Calculated properties

BeB$_2$S$_4$ (I-4) was studied in HSE06, where its calculated smallest direct gap equals 3.29 eV.
Within r2SCAN, Tl$_3$VO$_4$ (I-43m) is found to have a formation energy per atom of -1.60 eV/atom.
Nb$_2$SiTe$_4$ (C2/c) (nonmagnetic calculation) was studied in r2SCAN+rVV10, where its formation energy per atom equals -0.56 eV/atom.
Within r2SCANh, In3Sn3RuSi2AsO8 (R3m) is found to have a formation energy per atom of -1.56 eV/atom.
Within HSE06, RbSr2BiO5 (Immm) is found to have a calculated smallest direct gap of 2.89 eV and a calculated band gap in the presence of spin-orbit coupling of 2.84 eV.
Within isotropic Eliashberg theory in r2SCAN, PdGa$_2$ (Fm-3m) (spin-orbit: if heavy) is found to have a superconducting T$_c$ within the isotropic approximation to Eliashberg theory of 3.4 K.
Ti$_3$MoC$_3$ (Cmcm) was studied in r2SCAN, where its width of the energy window where the principal components of Re ε differ in sign equals 0.00 eV, its metric chroma (C*) equals 3, its L* colour parameter equals 75, its color coordinate a* equals 1, its CIE 1976 colour parameter b* equals 3 and its lowest plasma energy E$_p$ over electric-field directions equals 2.73 eV.
Within r2SCAN, Ag3Ge5As6 (I-43m) is found to have a compression modulus of 63 GPa.
K$_2$SnSi$_3$O$_9$·H$_2$O (P2$_1$/c) was studied in r2SCAN, where its CB to CB+1 separation ΔE at the CBM k-point equals 1.04 eV, its minimum splitting between the top two valence bands near the VBM equals 0.00 eV, its hole effective mass in the lightest direction equals 7.40 m₀, its hole effective mass in the heaviest direction equals 24.41 m₀, its splitting between the spin-up and spin-down valence band maxima equals 0.00 eV and its vertical energy spacing from the valence band edge to the next band below equals 0.06 eV.
PbGe$_2$I$_6$ (R-3) (carriers: holes) was studied in HSE06, where its smallest principal hole effective mass (HSE06) equals 0.98 m₀, its largest eigenvalue of the HSE06 hole effective mass tensor equals 1.34 m₀, its assured valence-band density of states effective mass at the HSE06 level equals 1.48 m₀, its hole Fermi surface complexity factor (HSE06) equals 1.4, its assured valence-band Fermi surface complexity factor N$_v$*K* from HSE06 equals 1.4 and its minimum vertical separation between the two highest valence bands near the VBM (HSE06) equals 0.38 eV.
Ti$_3$O$_4$ (Cmc2$_1$) was studied in r2SCAN+U, where its cell volume per atom equals 10.3 Å3/atom.
Ni$_2$Mn$_8$N$_9$ (Cmmm) was studied in r2SCAN, where its formation energy per atom equals -0.46 eV/atom.
Ba$_3$P$_2$S$_8$ (P2$_1$/c) was studied in HSE06, where its calculated smallest direct gap equals 3.22 eV.
In the lab, V2O5 (Pmmn) shows a refractive index of 2.42. Within an independent-particle absorption spectrum (r2SCAN+U, shifted to HSE06's gap), high-pressure δ-V$_2$O$_5$ (gap: HSE06, wavelength: 248, thickness: 500) is found to have a calculated optical absorption edge minus bandgap of 0.20 eV, a refractive index at 248 nm of 2.80 and a birefringence at a wavelength of 248 nm of 1.218.
fluorite-type BaBr$_2$ (Fm-3m) was studied in G₀W₀@r2SCAN (with r2SCAN's spin-orbit coupling added), where its calculated lowest direct energy gap at the G0W0 level including spin–orbit interaction equals 7.07 eV and its calculated energy of the minimum direct gap above E$_g$ in G₀W₀ with SO coupling equals 0.09 eV.
Sr$_6$Mg$_{23}$Cd (Fm-3m) was studied in r2SCAN, where its α$_V$/3 at 300 K (r2SCAN, full QHA) equals 20.0 10⁻⁶/K, its absolute ratio of negative- to positive-Grüneisen mode contributions to thermal expansion at 300 K, calculated with r²SCAN equals 9 % and its high-temperature limit of αK_T calculated with r²SCAN equals 1.67 MPa/K.
LiCa$_2$SbO (P4/mmm) was studied in HSE06 with spin-orbit coupling where it matters, over all directions, where its effective mass of electrons equals 0.20 m₀.
Within r2SCAN, Sr$_5$Mg$_4$NiMn$_6$Pt$_4$O$_{30}$ (C2/m) (remark: the magnetic order is undecided) is found to have a magnetic moment of 0.08 Bohr magnetons per atom.
GaVO$_4$ (P3$_1$21) was studied in r2SCAN, where its high-frequency dielectric constant equals 3.26, its lowest optical phonon frequency at Γ equals 31 cm⁻¹ and its highest Γ-point phonon frequency including LO–TO splitting equals 1001 cm⁻¹.
V$_3$GeC (Cmcm) was studied in r2SCAN, where its cell volume per atom equals 11.9 Å3/atom.
Zr$_3$Ta$_2$O$_{11}$ (C2) was studied in r2SCAN, where its density ρ equals 5.95 g/cm3, its E$_{compound}$ − E$_{competing}$ phases equals 32 meV atom⁻¹ and its crystal binding energy relative to isolated atoms equals 7.44 eV/atom.
defect stannite HgIn$_2$Te$_4$ was studied in r2SCAN+rVV10, where its magnetic moment equals 0.00 Bohr magnetons per atom.
Li2GeSe3 (Cc) was studied in r2SCAN+rVV10, where its cell volume per atom equals 23.3 Å3/atom.
Within r2SCAN, MgZn$_2$BeO$_4$ (I-42m) is found to have a compression modulus of 158 GPa.